Simulation summary

Crystal, Space group, Method, Remark, Atomisation energy per atom [eV/atom]
orthorhombic Ag8SnSe6, #31, r2SCAN+rVV10, it relaxed far from the starting structure, 3.19